Task: estimate the GGA-PBE result for Cᵢ (q = 0) in YB₆ in Pm-3m, cubic (28-atom cell).
Answer: DOS within ~0.4 eV of EF 0.116 states/eV per atom

Q: What does GGA-PBE give for Pb_Ga (site 3 of 4) in AlGa₂Li₂Ge in P1, triclinic (1 in 8)?
A: The DOS within ~0.4 eV of EF is 0.219 states/eV per atom.